amorphous SiO2 with a surface OH concentration of 4.1 per nm², reaction O-H* + O-V(NMe2)3* → (O)2V(NMe2)2* + HNMe2 (later ligand exchange; following O-H* + V(NMe2)4 → O-V(NMe2)3* + HNMe2; the grafted V is bonded to one O of the surface), surface cell area 1.45 nm² by r2SCAN+rVV10 (remark: one patch of a glass that a learned potential made) → formed V-O bond length in the final state (FS) 1.88 Å